Cd7Sn3 (C2/m, monoclinic) by PET-OMat-S (machine-learned potential) (remark: without LO-TO splitting) => ω_max(Γ) 103 1/cm
Zr3Ir2In3 (P-62m, hexagonal) by GGA-PBEsol => density of states within about 0.2 eV of the Fermi energy 0.358 states/eV per atom, VRH shear modulus G 61.57 GPa, VRH Young's modulus 160.9 GPa, C11 225.2 GPa, C12 105.5 GPa, C13 107.9 GPa
AgAuCl4 (silver tetrachloroaurate) (C2/c, monoclinic), ε_biax = +1% in the (001) plane by rVV10 => E_strain 0.283 meV atom⁻¹, ⟨σ∥⟩ (tension positive) 0.181 GPa
Na2Pd3O4 (Immm, orthorhombic) by MACE-MPA-0 (machine-learned potential) => V/N 12.6 Å³ per atom